Calculated properties

* cubic Hf₂MoPd (#225): r2SCAN+rVV10 formation enthalpy -0.41 eV atom⁻¹
* trigonal GeIKO₆ (#149): r²SCAN formation enthalpy -1.16 eV atom⁻¹
* Mg2Zr3 (P-3m1): r2SCAN+rVV10 formation enthalpy 0.05 eV atom⁻¹
* 2H-MoS₂ (#194): r2SCAN+rVV10 formation enthalpy -0.99 eV atom⁻¹ [experiment: formation enthalpy -276.1 kJ/mol (single crystal, 298 K)]
* tetragonal F₄LiO₂Re (#113): r2SCAN+rVV10 formation enthalpy -2.46 eV atom⁻¹
* LiBa2LuSi2 (Pccm): r2SCAN+rVV10 formation enthalpy -0.53 eV atom⁻¹
* hexagonal CuSbYb (#194): r²SCAN formation enthalpy -0.78 eV atom⁻¹
* Cs2HfO3 (Cmcm): HSE06 formation enthalpy -2.50 eV atom⁻¹